DD-RSH-CAM run on ordered In₀.₇₅Al₀.₂₅As [#215], Rh-for-Al substitution, ordered alloy finished: distance between Rh and its nearest neighbor As in the +2 charge state = 2.35 Å, distance of the Rh atom from the lattice site, charge +2 = 0.02 Å, distance between Rh and its nearest neighbor As in the 0 charge state = 2.42 Å, distance of the Rh atom from the lattice site, charge 0 = 0.01 Å, distance between Rh and its nearest neighbor As in the -1 charge state = 2.46 Å, distance of the Rh atom from the lattice site, charge -1 = 0.01 Å
DD-RSH-CAM run on ordered AlSb₀.₁₂₅As₀.₈₇₅ [#216], Rh-for-Al substitution, ordered-alloy host, Wyckoff position 16e, coordinated by 3 As and 1 Sb (mean bond length 2.49 Å) finished: distance between Rh and its nearest neighbor As in the -1 charge state = 2.39 Å, distance of the Rh atom from the lattice site, charge -1 = 0.28 Å